When magnesium incorporated on the palladium sublattice (site 1 of 2) in TiAl3-type TaPd3 (1 out of 27) is calculated with HSE, the ΔE_sub is 0.76 eV.

When gallium incorporated on the silicon sublattice (site 4 of 4) in CoPd3Si4 (Pm, No. 6) (1 out of 16) is calculated with GGA-PBEsol, the ΔE_sub is 0.10 eV.

When iodine incorporated on the bromine sublattice in RbKPdBr4 (Pmmm, No. 47) (1 out of 16) is calculated with HSE, the ΔE_sub is 0.41 eV.

We ran r²SCAN on Br substituting for S (next to 2 Cr and 1 Sb) in CrSbS3 (Pnma) (1 in 24) and found that its ΔE_sub is 0.37 eV.